First-principles data

1. ZnO, at 4 GPa: GGA-PBEsol calculated smallest direct gap 0.758 eV [experiment: ZnO (wurtzite, P63mc) at ambient pressure: band gap = 3.37 eV]
2. CdTe: PBEsol0 calculated smallest direct gap 2.004 eV [experiment: band gap = 1.5 eV (zinc blende)]
3. rutile SnO2 [P4_2/mnm], under uniaxial strain of +1% in the [001] direction, other dimensions fixed: r2SCAN meta-GGA calculated smallest direct gap 1.526 eV [experiment: unstrained SnO2 (rutile, P42/mnm): band gap = 3.5 eV]
4. rock-salt BaS [Fm-3m], (110) biaxial strain, ε = -0.8%: vdW-DF-cx calculated smallest direct gap 2.321 eV [experiment: unstrained BaS (NaCl structure, Fm-3m): smallest direct gap = 3.94 eV (2 K, at X)]
5. 2H-SiC [P63mc], -1.2% uniaxial strain along [0001]: PBE0@PBE calculated smallest direct gap 5.642 eV [experiment: unstrained SiC (cubic, F-43m): smallest direct gap = 6.0 eV (300 K)]
6. rhombohedral KAsF6 [R-3m]: GGA-PBEsol calculated smallest direct gap 4.979 eV
7. half-Heusler HfPtGe: GW (G0W0 from PBE) calculated smallest direct gap 1.709 eV
8. cubic K2Pt [Fm-3m]: PW91 calculated smallest direct gap 1.480 eV
9. trigonal ZnSiN2 [P3m1]: HSE06@PBE calculated smallest direct gap 2.251 eV
10. antifluorite Mg2Si, (110) biaxial strain, ε = +0.5%: GGA-PBEsol (remark: doubtful: the gap is so narrow that the bands may be crossed or inverted) calculated smallest direct gap 1.812 eV [experiment: unstrained Mg2Si (Fm-3m): smallest direct gap = 2.17 eV]
11. tetragonal In2AlP2As [I-4m2]: PBE+D3 calculated smallest direct gap 0.793 eV
12. ferroelectric NaNO2, (010) biaxial strain, ε = -1%: GLLB-SC calculated smallest direct gap 4.597 eV [experiment: unstrained NaNO2 (Imm2): optical gap = 3.14 eV (single crystal, 298 K, approximate, optical absorption edge)]
13. Ruddlesden-Popper Sr2TiO4, at 2 GPa: mBJ calculated smallest direct gap 3.204 eV
14. trigonal MgCd2Se3 [P3m1]: SCAN calculated smallest direct gap 1.447 eV
15. tetragonal ordered Ge0.25Si0.75 [P-4m2]: HSE06@PBE calculated smallest direct gap 1.200 eV
16. CaC2-type BaO2: WC calculated smallest direct gap 2.120 eV